Calculated properties

a-InGaZnO4 at a low density of 5.24 g/cm³, H atom (of a hydroxyl; nearest O at 0.974 and 2.39 Å; its O has Ga at 1.94 Å (which has 4 O), Zn at 2.11 Å (4 O), In at 2.24 Å (6 O)) at interstitial H (charge +1; as a hydroxyl; nearest metals Ga at 2.3 Å, Zn at 2.6 Å, In at 2.6 Å, Zn at 3.1 Å and Zn at 3.4 Å)
functional: r2SCAN meta-GGA
remark: such values missed their lab check, which had only other elements; a learned potential made the glass
²H quadrupole coupling constant C_Q: 0.274 MHz
asymmetry parameter η of the electric field gradient tensor: 0.07